First-principles data

α-cristobalite SiO₂(101) surface with 4.9 single silanol groups per nm², C atom (in a molecule with no bond to the surface; bonded to 2 H, N and C; one of 4 alike) of intact adsorbed SiH2(NEt2)2, surface coverage 0.61 nm⁻²
functional: r²SCAN+rVV10
C–H bond length: 1.09 Å
C–N bond length: 1.47 Å
length of the C–C bond: 1.52 Å
height relative to the topmost heavy atom of the surface before adsorption: 3.0 Å